HISS gives a complex of a silicon vacancy and antisite carbon on the silicon sublattice in 4H-silicon carbide (both defect sites at hexagonal (h) Si positions, net magnetization 1 μB in charge state +1 and 0 μB in charge state 0) (remark: the same atoms are lower as another defect; may be a broken-symmetry spin state; the spin is unsure; such values missed their lab check) a relaxation energy in charge state +1, from the equilibrium geometry of charge state 0 of 0.58 eV, a S$_{HR}$ in charge state +1, from the geometry of charge state 0 of 17, an effective phonon energy ħΩ in charge state +1, along the +1/0 configuration coordinate of 30 meV, a relaxation energy in charge state 0, from the equilibrium geometry of charge state +1 of 1.38 eV, a S$_{HR}$ in charge state 0, from the geometry of charge state +1 of 20 and an effective phonon energy ħΩ in charge state 0, along the +1/0 configuration coordinate of 67 meV.